DFT results

| crystal | space group | method | remark | result |
|---|---|---|---|---|
| rhombohedral Ti₃VMo | R3m | r²SCAN | - | theoretical band gap E_g 0.0 eV |
| orthorhombic HfTi₂P | Cmcm | r²SCAN | - | compression modulus 152 GPa |
| GaCl2 | Pnna | HSE | - | net magnetization 0.0 μ_B/atom |
| monoclinic AgZnInSe₃(0 0 1) surface | Cm | r²SCAN | - | surface energy 0.4 J/m^2 |
| orthorhombic Ca₃Pd₂Zn₉(0 3 1) surface | Immm | r²SCAN | - | surface energy 1.0 J/m^2 |
| orthorhombic Mg₂CdZnS₄ | Pmn2₁ | DD-r²SCANH with spin-orbit coupling | - | theoretical band gap E_g 4.4 eV |
| orthorhombic SrVS₃(1 3 1) surface | Cmc2₁ | r²SCAN | may be polar | surface energy 0.3 J/m^2 |
| orthorhombic TiSeCl | Pnma | r²SCAN+D4 | - | ρ_calc 4.05 g/cm^3; formation energy with respect to competing phases 42 meV atom⁻¹; electronic density of states at the Fermi level N(E_F) 0.25 per eV per atom |
| rhombohedral Sc₅SbSe₄ | R-3m | r²SCAN+rVV10 | - | formation energy -1.7 eV/atom |
| orthorhombic K₂SnO₃ | Pnma | r²SCAN | - | net magnetization 0.0 μ_B/atom |
| VIrBe4 | F-43m | r²SCAN | - | root-mean-square Fermi speed ⟨v_F²⟩^(1/2) 3.10 10⁵ m/s; Drude plasma frequency for E ∥ a 3.56 eV; unscreened plasma frequency along b 3.56 eV; unscreened plasma frequency along c 3.56 eV |
| monoclinic La₃Ir₂O | C2/c | r²SCAN | - | width of the photon-energy interval showing hyperbolic behaviour 0.00 eV; metric chroma (C*) 3; perceptual lightness L* 71; redness (a*) 2; b* -3; lowest plasma energy E_p over electric-field directions 1.72 eV |